DFT results

compound & system & method & remark & Al 2p3/2 binding energy (referenced to the vacuum level of the adsorbate-free surface, calibrated to one measured line) [eV] \\
\hline
clean AlN(10-10) & surface Al atom (bonded to 3 N, and to O of the adsorbate; level with the adsorbate-free surface's top heavy atom) beside reacted AlMe2(OiPr) (split into C4H10AlO (on Al and N) and CH3 (on Al)), coverage 0.59 per nm² & HSE06 ΔSCF on r2SCAN+rVV10 geometries & its lab check passed, but had no case like this; its calibration, in a metal, may not carry over; other products may be lower & 77.86 \\